At the r2SCAN level, Ir₂Zn₃Sn₅ in P3̄ shows a V/N of 21.2 A^3/atom.

According to r2SCAN, Si₃B₂₂C₄ in Cm has a G of 190 GPa and a tensile modulus of 440 GPa.

At the r2SCAN level, CoNiPd2Cu in I4mm shows a net magnetization of 0.63 Bohr magnetons per atom.

According to r²SCAN+DMFT at 600 K with a fixed double counting, paramagnetic, SrMn₂Co₂Al₂Ge₂ in P4mm (double counting: fixed, kelvin: 600) has a gap in the paramagnetic DMFT spectral function of 0.0 eV and a largest unscreened (instantaneous) local moment along one axis within DMFT of 3.10 Bohr magnetons.

At the r2SCAN level, MgFeAg₂ in Pmma shows a ρ_calc of 7.56 g/cc, a signed distance to the hull of all other phases (positive above) of 76 meV per atom and a Fermi-level density of states of 0.45 per eV per atom.

At the r²SCAN+rVV10 level, CuFe₂GeC₂O₄F₁₂ in Pmna (remark: the magnetic order is undecided) shows a largest atom-resolved magnetic moment of 3.98 Bohr magnetons, a net magnetization of 0.04 T and an energy change from FM to the most stable non-FM ordering of -78 meV per magnetic atom.

According to r2SCAN, TiInC in C2/m has a V/N of 16.4 A^3/atom.

According to r2SCAN, rutile magnesium difluoride in P4₂/mnm has a calculated VBM–CBM gap of 8.07 eV. Experimentally, MgF2 (P42/mnm) has an optical gap of 11.8 eV (single crystal).

At the r²SCAN+rVV10 level, Bi₃GaTe₆ in P3̄m1 shows a formation energy of -0.16 eV/atom.

At the r2SCAN level, La₃Hf₂N₅ in I4/mmm shows a ρ_calc of 8.29 g/cc, a signed distance to the hull of all other phases (positive above) of 68 meV per atom, an atomization energy per atom of 6.51 eV/atom and a Fermi-level density of states of 0.29 per eV per atom.

At the r2SCAN level, the (310) surface of SrCaFeNbO6 in C2/c (remark: may be polar) shows a surface energy of 1.16 J m⁻².

At the r2SCAN level, a (311)-oriented B₆O₃N₄ surface in Fdd2 shows a surface energy of 1.48 J m⁻².

At the r2SCAN level, ZnRh₂O₅ in Cc shows a ρ_calc of 7.08 g/cc, a signed distance to the hull of all other phases (positive above) of 108 meV per atom, an atomization energy per atom of 4.34 eV/atom and a Fermi-level density of states of 0.38 per eV per atom.

According to r2SCAN, Ni₂Cu₃ in P3̄m1 has a V/N of 11.0 A^3/atom.

At the r²SCAN+rVV10 level, Mn2PdBi2 in F-43m shows a net magnetization of 1.68 Bohr magnetons per atom.

At the r²SCAN+rVV10 level, BiFeInTe₄ in P1̄ shows a formation energy of -0.25 eV/atom.

At the r²SCAN+U level, IrVO₃ in Pm shows a formation energy of -1.72 eV/atom.

At the r2SCAN level, ZrReSi in Pnma shows a net magnetization of 0.00 Bohr magnetons per atom.

At the r2SCAN level, Ta₂ON₂ in Pca2₁ shows a calculated VBM–CBM gap of 0.00 eV.

According to r²SCAN+rVV10, PdGeAs₂ in P2₁2₁2₁ has a net magnetization of 0.00 Bohr magnetons per atom.

According to r²SCAN+rVV10, GaSiSb in R3̄m has a formation energy of 0.02 eV/atom.

At the r2SCAN level, Ti₂GeO₂ in Immm shows a formation energy of -2.13 eV/atom.

According to r2SCAN, indium orthovanadate in Pbcn has a ρ_calc of 5.65 g/cc, a signed distance to the hull of all other phases (positive above) of 57 meV per atom and an atomization energy per atom of 5.28 eV/atom. In experiments on InVO4 (phase not stated), the density is 4.61 g/cm³ (crystalline phase).

At the rev-vdW-DF2 level, Cs3Sc3Ti2S10 in Cm shows a V/N of 26.3 A^3/atom.